First-principles data

zircon-type hafnium silicate, complex of antisite silicon on the hafnium sublattice and interstitial hydrogen, charge +2, spin 1/2, about C1 symmetry, nucleus: Si with 4 O at 1.58 to 1.67 Å, 1.67 Å from the atom with the most spin by PBEsol on HSE06 geometries -> integrated spin magnetization in the atom's Voronoi volume -0.009 electrons
monoclinic hafnium oxide, tellurium replacing oxygen, charge -1, spin 1/2, on the O site with 3 Hf at a mean 2.08 Å, about C1 symmetry, nucleus: Hf with 7 O at 2.05 to 2.28 Å, 5.45 Å from the atom with the most spin by PBEsol on HSE06 geometries -> integrated spin magnetization in the atom's Voronoi volume 0.007 electrons
HZO in Pc, no. 7, complex of tantalum replacing hafnium and yttrium replacing hafnium, polar orthorhombic phase, Hf and Zr in alternate (001) planes, charge +1, spin 1/2, about C1 symmetry, nucleus: Y with 7 O at 2.15 to 2.42 Å, part of the defect, 4.64 Å from the atom with the most spin by r²SCAN on HSE06 geometries (remark: a lower, rearranged state exists) -> integrated spin magnetization in the atom's Voronoi volume 0.003 electrons
4H-SiC in P63mc, Al on Si's site next to Mg on Si's site, 4H polytype, charge -1, spin 1, on the hexagonal site of Si and the quasi-cubic site of Si, about Cs symmetry, nucleus: Si with 4 C at 1.85 to 1.89 Å, 3.84 Å from the atom with the most spin, mean of 2 alike by PBEsol on HSE06 geometries -> integrated spin magnetization in the atom's Voronoi volume 0.009 electrons